Simulation summary

Cu6Pt5Pd2NiCo2 (P1, no. 1)
functional: EAM (force field)
transverse acoustic velocity vT in polycrystalline form: 1.927 km s⁻¹
Debye characteristic temperature from elastic data: 274.4 K

La2CoSiGe (Cm)
functional: PET-OMat-S (machine-learned potential)
transverse acoustic velocity vT in polycrystalline form: 2.154 km s⁻¹
Debye characteristic temperature from elastic data: 253.4 K

Ga4AsP2Bi (P-42m)
functional: SG4
transverse acoustic velocity vT in polycrystalline form: 2.542 km s⁻¹
Debye characteristic temperature from elastic data: 295.4 K

SnBe2SiSbAs3 (P1, no. 1)
functional: PET-MAD-S 1.6 (machine-learned potential)
transverse acoustic velocity vT in polycrystalline form: 3.036 km s⁻¹
Debye characteristic temperature from elastic data: 357.6 K

Ga3Al2Sb3Se3 (Pmm2, no. 25)
functional: PET-OMat-S (machine-learned potential)
transverse acoustic velocity vT in polycrystalline form: 2.078 km s⁻¹
Debye characteristic temperature from elastic data: 222.3 K

ordered NaSe0.5S0.5 (P6_3mc, no. 186)
functional: LDA
transverse acoustic velocity vT in polycrystalline form: 2.196 km s⁻¹
Debye characteristic temperature from elastic data: 260.5 K

VTiS2 (P-31m, no. 162)
functional: PET-OMat-S (machine-learned potential)
transverse acoustic velocity vT in polycrystalline form: 4.647 km s⁻¹
Debye characteristic temperature from elastic data: 631.3 K

BiIrS (Pca2_1, no. 29)
functional: PBEsol
transverse acoustic velocity vT in polycrystalline form: 2.540 km s⁻¹
Debye characteristic temperature from elastic data: 313.6 K

Zr2HfBa2O8 (C2/m, no. 12)
functional: MACE-MPA-0 (machine-learned potential)
transverse acoustic velocity vT in polycrystalline form: 2.536 km s⁻¹
Debye characteristic temperature from elastic data: 329.1 K

Cd3MgZn2Se5Te (Cm)
functional: PET-MAD-S 1.6+D3(BJ) (machine-learned potential)
transverse acoustic velocity vT in polycrystalline form: 1.888 km s⁻¹
Debye characteristic temperature from elastic data: 210.9 K

MgBeSi2As2P2 (C2)
functional: r2SCAN
transverse acoustic velocity vT in polycrystalline form: 3.897 km s⁻¹
Debye characteristic temperature from elastic data: 475.7 K

Li2KSb (Pmmn, no. 59)
functional: LDA
transverse acoustic velocity vT in polycrystalline form: 2.196 km s⁻¹
Debye characteristic temperature from elastic data: 246.6 K

Ag4Pt3Cu2 (Imm2, no. 44)
functional: EAM (force field)
transverse acoustic velocity vT in polycrystalline form: 1.927 km s⁻¹
Debye characteristic temperature from elastic data: 262.7 K

Mn6NbTa3Ti2 (I4mm, no. 107)
functional: MACE-MPA-0 (machine-learned potential)
transverse acoustic velocity vT in polycrystalline form: 3.039 km s⁻¹
Debye characteristic temperature from elastic data: 420.1 K

VSiGe (P3_112, no. 151)
functional: PET-OMat-S (machine-learned potential)
transverse acoustic velocity vT in polycrystalline form: 4.309 km s⁻¹
Debye characteristic temperature from elastic data: 591.4 K

Au2Pd2W (Cm, no. 8)
functional: EAM (force field)
transverse acoustic velocity vT in polycrystalline form: 1.458 km s⁻¹
Debye characteristic temperature from elastic data: 193.3 K